DFT results

Q: What does hybrid DFT (HSE06) give for A15 V3As?
A: The calculated energy of the lowest unoccupied state relative to the highest occupied state is 0.000 eV.

Task: estimate the optPBE-vdW result for a neutral Ga-on-P antisite (Ga_P) (next to 3 Ga and 1 In) in In2Ga4P3Sb3 (P3m1) (48-atom supercell).
Answer: calculated energy of the lowest unoccupied state relative to the highest occupied state 0.000 eV

Task: estimate the B1WC result for a neutral Ge-on-Cd antisite (Ge_Cd) in Ag2CdGeTe4 (I-4) (32-atom supercell).
Answer: calculated energy of the lowest unoccupied state relative to the highest occupied state 0.700 eV

Q: What does hybrid DFT (HSE06) give for a neutral Cr vacancy in CrN2 (P-6m2) (36-atom cell)?
A: The calculated energy of the lowest unoccupied state relative to the highest occupied state is 0.000 eV.

Task: estimate the AM05 result for N-site O (O_N) in Ga4N2PAs (Pmm2) (with 12.5% oxygen).
Answer: calculated energy of the lowest unoccupied state relative to the highest occupied state 0.000 eV

Task: estimate the DFT (PBEsol) result for Cu-site Zn (Zn_Cu) in CuIn2PSe2 (I-4m2) (site fraction 1/5).
Answer: calculated energy of the lowest unoccupied state relative to the highest occupied state 0.000 eV

Q: What does r²SCAN+D3(BJ) give for Sn substituting for As (site 1 of 3) in ScAs3S6 (P21/m) (1 in 12)?
A: The calculated energy of the lowest unoccupied state relative to the highest occupied state is 0.000 eV.

Task: estimate the hybrid DFT (HSE06) result for Ge substituting for As (site 2 of 3) in Ga7P4As3 (Cm) (1 in 9).
Answer: calculated energy of the lowest unoccupied state relative to the highest occupied state 0.000 eV